formula & system & theory & remark & result \\
\hline
a Si dangling bond (backed by three Si) near the interface of Si2N2O on Si(001) & 1.0 Å into the Si from interface 2, total charge +1, reaction: Si-H → bare Si + H in a nearby bond & HISS & one path at one site in one model; the same calculation in HSE06 missed its lab check & energy of the transition state relative to the neutral passivated site alone and a hole at the valence edge of Si 2.09 eV \\
Si(001)/Si₄O₅N₂ interface & Si dangling bond (backed by three Si, a model of the Pb1 centre) near the interface, 1.0 Å into the Si from interface 2, total charge +1, reaction: Si-H → bare Si + H in a nearby bond & HISS & one path at one site in one model; the same calculation in HSE06 missed its lab check & energy of the transition state relative to the neutral passivated site alone and a hole at the valence edge of Si 2.09 eV \\
a Si dangling bond (backed by two O and one Si) near the interface of SiO2 on Si(110) & 1.4 Å into the amorphous SiO2 from interface 1, total charge +1, reaction: Si-H → bare Si + H in a nearby bond & DFT (r2SCAN) & one path at one site in one model; the same calculation in HSE06 missed its lab check & energy of the transition state relative to the neutral passivated site alone and a hole at the valence edge of Si 2.90 eV; energy of the final state relative to the neutral passivated site alone and a hole at the valence edge of Si 2.39 eV \\